At the r2SCAN meta-GGA level, an O atom (bonded to 3 Zn at 1.85 to 1.89 Å) in non-crystalline In-Zn oxide of metal composition In:Zn = 1:3 (pristine structure from quench run 6) (remark: such values missed their lab check; a learned potential made the glass) shows a quadrupole coupling C_Q of ¹⁷O of 4.61 MHz and a field-gradient asymmetry η of 0.60.
At the optB86b-vdW level, a bilayer of HfSSe (S-Hf-Se from the bottom) on GaSe in AbbA AbC stacking (site order bottom to top, uppercase = anion, coherently strained layers) (remark: not checked against measurements; sensitive to the choice of valence shells) shows an energy relative to AbbA BcA stacking of 69.16 meV per unit cell and an interlayer spacing between the facing atomic planes of 3.652 Å.
At the r2SCAN meta-GGA level, an O atom (bonded to 1 In and 2 Ga; 3.94 Å from the defect) at an O vacancy with one H 6.0 Å away (charge -1; as H on metal; the missing O was bonded to 1 In and 2 Ga; the metals nearest to the vacant site are In at 2.0 Å, Zn at 2.3 Å, Ga at 2.5 Å, Ga at 3.0 Å and In at 3.1 Å) in amorphous In-Ga-Zn oxide (In:Ga:Zn = 2:3:1) (remark: such values missed their lab check; a learned potential made the glass; it may ionize in a larger cell; metals trap two of the electrons, and in HSE06 such forms are almost never as stable as charge +1) shows a quadrupole coupling C_Q of ¹⁷O of 5.53 MHz and a field-gradient asymmetry η of 0.73.
According to r2SCAN on HSE06 geometries, the (Si_C–Cl_C) defect complex in 4H-SiC (P6_3mc) (4H polytype, charge +2, spin 1/2, on the hexagonal site of C and the quasi-cubic site of C, about Cs symmetry, nucleus: Si with 3 C at 1.84 Å, 1 Cl at 2.54 Å and 3 Si at 2.62 to 2.64 Å, with the most spin) has a net spin on the atom (in its Voronoi cell) of 0.333 electrons.
At the PBEsol on r2SCAN geometries level, vanadium replacing Ni in Ni2Si (Pnma) (most stable of the symmetry-inequivalent sites, chemical-potential limits from the pure elements or the onset of spontaneous vacancies, other compounds neglected) (remark: not checked against measurements) shows a solution energy (Ni-rich, V from bulk V) of 0.77 eV and a solution energy (Si-rich, V from bulk V) of -0.17 eV.
According to RPBE//rev-vdW-DF2, the reaction C2H4* → CH2CH* + H* on Si-terminated HfSi(210) (axes b < c < a) (remark: not checked against measurements) has a reaction energy (each species adsorbed separately) of 0.18 eV.
At the PBEsol on rescaled r2SCAN geometries level, a freestanding [110]-oriented nanowire, 1.09 nm in diameter, of Ru2Al3 (I4/mmm) (wire stoichiometry Al18Ru12, 30 atoms in the 1D unit cell) (remark: this method missed its lab check on elements' work functions) shows a work function of 4.17 eV.
According to r2SCAN+rVV10, initially bare ZrN(100), after adsorbing 19.1 H per nm² (0.84 nm² cell) (remark: a rebuilt layer, which a real surface needn't reach; from a provisional projection) has a mean ICOHP of the intact back bonds to Zr before the modification (lifted surface N bonded to 3 H of the added atoms) of -3.58 eV and a mean ICOHP of the intact back bonds to Zr after the modification (lifted surface N bonded to 3 H of the added atoms) of -3.12 eV.